Within rev-vdW-DF2, CH2C(CH2)N/NiSi(111) with mixed Ni/Si termination (remark: the surface itself rearranges) is found to have a shortest bond from adsorbate C to surface Si of 1.97 Å, a shortest bond from adsorbate N to surface Si of 1.76 Å, a shortest bond from adsorbate N to surface Ni of 1.96 Å, a C-H bond length within the adsorbate of 1.10 Å, a longest C-C bond length within the adsorbate of 1.48 Å and a C-N bond length within the adsorbate of 1.31 Å.